Compound	Space group	System	Method	Result
ZrSi0.9Ge0.1O4	I41/a	random solid solution	r²SCAN	average Ge–O nearest-neighbor distance 1.76 Å; average Si–O nearest-neighbor distance 1.65 Å
Nb2Al0.75Ga0.25C	P63/mmc	random solid solution	r²SCAN	average Nb–Al nearest-neighbor distance 2.86 Å; average Nb–Ga nearest-neighbor distance 2.85 Å; average NN distance d(Al–Al) 3.10 Å; average Al–Ga nearest-neighbor distance 3.12 Å; average NN distance d(Ga–Ga) 3.14 Å
Zr2NiP1.5As0.5	P63/mmc	random alloy	r²SCAN	average Zr–P nearest-neighbor distance 2.61 Å; average Zr–As nearest-neighbor distance 2.68 Å; average Ni–P nearest-neighbor distance 2.17 Å; average Ni–As nearest-neighbor distance 2.26 Å
LaIn0.875Y0.125O3	Pnma	random solid solution	r²SCAN	average Y–O nearest-neighbor distance 2.23 Å; average In–O nearest-neighbor distance 2.18 Å
LaCuRhSi2	I4/mmm	random solid solution	r²SCAN	average Cu–Si nearest-neighbor distance 2.43 Å; average Rh–Si nearest-neighbor distance 2.42 Å
Cu2Hg0.5Co0.5SnS4	I-42m	random solid solution	r²SCAN	average Hg–S nearest-neighbor distance 2.55 Å; average Co–S nearest-neighbor distance 2.30 Å
Ba3Mn0.5V1.5O8	R-3m	random solid solution	r2SCAN+U	average Mn–O nearest-neighbor distance 1.69 Å; average V–O nearest-neighbor distance 1.71 Å
Sc0.625Lu0.375VO4	I41/amd	random solid solution	r²SCAN	average Lu–O nearest-neighbor distance 2.31 Å; average Sc–O nearest-neighbor distance 2.26 Å
Bi0.75Nb1.25O5	C2/c	random solid solution	r²SCAN	average Nb–O nearest-neighbor distance 2.02 Å; average Bi–O nearest-neighbor distance 2.10 Å
Zr0.733Y0.267N	Fm-3m	random alloy	r²SCAN	average Zr–N nearest-neighbor distance 2.31 Å; average Y–N nearest-neighbor distance 2.37 Å
Al0.108In0.892P	F-43m	random solid solution	r2SCAN+rVV10	average In–P nearest-neighbor distance 2.55 Å; average Al–P nearest-neighbor distance 2.39 Å
Rh0.5V1.5O3	C2/c	random solid solution	r2SCAN+U	average V–O nearest-neighbor distance 2.03 Å; average Rh–O nearest-neighbor distance 2.05 Å
Hf0.75Sc0.25B2	P6/mmm	random alloy	r²SCAN	average Hf–B nearest-neighbor distance 2.51 Å; average Sc–B nearest-neighbor distance 2.51 Å
Bi2Fe3.5Al0.5O9	Pbam	random solid solution	r2SCAN+U	average Fe–O nearest-neighbor distance 1.96 Å; average Al–O nearest-neighbor distance 1.86 Å
Bi0.125La0.875VO4	I41/amd	random solid solution	r²SCAN	average La–O nearest-neighbor distance 2.51 Å; average Bi–O nearest-neighbor distance 2.47 Å
Nb1.5Ta0.5GaC	P63/mmc	random solid solution	r²SCAN	average Ta–C nearest-neighbor distance 2.17 Å; average Nb–C nearest-neighbor distance 2.19 Å
La2MgRh0.75Ti0.25O6	P21/c	random alloy	r²SCAN	average Rh–O nearest-neighbor distance 2.00 Å; average Ti–O nearest-neighbor distance 1.96 Å
Sr3Al2SnSi	Immm	random solid solution	r²SCAN	average Al–Sn nearest-neighbor distance 2.72 Å; average Al–Si nearest-neighbor distance 2.53 Å
Ti0.75Lu0.25B2	P6/mmm	random alloy	r²SCAN	average Ti–B nearest-neighbor distance 2.43 Å; average Lu–B nearest-neighbor distance 2.47 Å
Zn0.25Mg0.75WO4	P2/c	random solid solution	r²SCAN	average Mg–O nearest-neighbor distance 2.09 Å; average Zn–O nearest-neighbor distance 2.11 Å
ZnSe0.378Te0.622	F-43m	random solid solution	r2SCAN+rVV10	average Zn–Te nearest-neighbor distance 2.62 Å; average Zn–Se nearest-neighbor distance 2.48 Å
Cu3V1.5P0.5O8	P-1	random alloy	r²SCAN	average V–O nearest-neighbor distance 1.72 Å; average P–O nearest-neighbor distance 1.55 Å
Sc0.5Ca0.5Cu2Si2	I4/mmm	random solid solution	r²SCAN	average Ca–Cu nearest-neighbor distance 3.17 Å; average Ca–Si nearest-neighbor distance 3.03 Å; average Sc–Cu nearest-neighbor distance 3.15 Å; average Sc–Si nearest-neighbor distance 2.98 Å
Sr0.892Ba0.108O	Fm-3m	random solid solution	r²SCAN	average Ba–O nearest-neighbor distance 2.68 Å; average Sr–O nearest-neighbor distance 2.59 Å
Y0.892Sc0.108N	Fm-3m	random solid solution	r²SCAN	average Sc–N nearest-neighbor distance 2.37 Å; average Y–N nearest-neighbor distance 2.44 Å
Gd0.5Bi0.5VO4	I41/amd	random alloy	r²SCAN	average Gd–O nearest-neighbor distance 2.41 Å; average Bi–O nearest-neighbor distance 2.44 Å
Ba5Nb3TaO15	P-3m1	random solid solution	r²SCAN	average Nb–O nearest-neighbor distance 1.96 Å; average Ta–O nearest-neighbor distance 1.96 Å
Ga0.969B0.031N	F-43m	random alloy	r²SCAN	average Ga–N nearest-neighbor distance 1.95 Å; average B–N nearest-neighbor distance 1.66 Å
GeSe0.75S0.25	Pnma	random solid solution	r2SCAN+rVV10	average Ge–S nearest-neighbor distance 2.44 Å; average Ge–Se nearest-neighbor distance 2.56 Å
Gd1.5Y0.5O3	Ia-3	random solid solution	r²SCAN	average Y–O nearest-neighbor distance 2.29 Å; average Gd–O nearest-neighbor distance 2.32 Å
Ge0.938Mg0.062Se	Pnma	random alloy	r2SCAN+rVV10	average Ge–Se nearest-neighbor distance 2.56 Å; average Mg–Se nearest-neighbor distance 2.60 Å
Cu2Hg0.75Co0.25SnS4	I-42m	random solid solution	r²SCAN	average Hg–S nearest-neighbor distance 2.56 Å; average Co–S nearest-neighbor distance 2.31 Å